Simulation summary

1. iridium disulfide (IrS2) [P-1]: r2SCAN+rVV10 ε2 at 0.5 eV excluding the intraband (Drude) term 2.4, ε2 at 0.75 eV excluding the intraband (Drude) term 4.6, ε2 at 1 eV excluding the intraband (Drude) term 5.7, ε2 at 1.25 eV excluding the intraband (Drude) term 4.9, ε2 at 1.5 eV excluding the intraband (Drude) term 6.2, ε2 at 2 eV excluding the intraband (Drude) term 13
2. Rb2EuF6 [P-3m1]: r²SCAN 4p-projected electron count per Rb site in the occupied bands 6.0, Rb 4p-band center vs. VBM (occupied states) -6.88 eV, 5d-projected electron count per Eu site in the occupied bands 1.1, Eu 5d-band center vs. VBM (occupied states) -2.13 eV, 4f-projected electron count per Eu site in the occupied bands 5.9, Eu 4f-band center vs. VBM (occupied states) -1.51 eV
3. ScZrAs2 [P4/mmm]: r²SCAN ε2 at 3 eV excluding the intraband (Drude) term 12, ε2 at 5 eV excluding the intraband (Drude) term 9.6
4. C12H12N10NiO4S2 [P-1]: r2SCAN+rVV10 ratio of bulk to shear moduli (K/G) 2.61, longitudinal sound velocity vL 3.81 km s⁻¹, transverse sound velocity 1.92 km s⁻¹, Debye sound velocity vD 2.15 km s⁻¹, Debye temperature (ΘD) 289 K, κL,min 0.87 W/(m K)
5. YCr2C2 [Fddd]: r²SCAN ρλ along the worst axis 45.2 ×10⁻¹⁶ Ω m²
6. GeAsTe3 [P21/m]: r2SCAN+rVV10 minimum As–Te interatomic distance 2.69 Å, minimum Ge–Te interatomic distance 2.79 Å
7. KY2Ti2O5S2 [P4/mmm]: r²SCAN magnetization M 0.08 μB per atom
8. Ba2Zn4Al3Sn [P-4m2]: r²SCAN bulk elastic modulus 52 GPa
9. AuNb4Te8 [R-3m]: r2SCAN+rVV10 net spin magnetic moment including spin–orbit interaction 1.61 μB per formula unit
10. Rb2AcScS4 [P2/m]: r2SCAN+rVV10 shifted to the HSE06 gap RI at 589 nm (close to the ab-plane normal) 2.19, n (E ∥ b, λ = 589 nm) 2.32, refractive index at 589 nm for light polarized at 3° to a 2.34
11. KOsCl2F6 [Pmmn]: HSE calculated band gap Eg 3.70 eV
12. KNa2P [Pmmn]: r2SCAN + SOC SOC-induced valence-band spin splitting 0.00 meV, VB spin-splitting coefficient α 0.00 eV Å, spin splitting of the conduction band 0.00 meV, conduction-band spin-splitting coefficient α 0.00 eV Å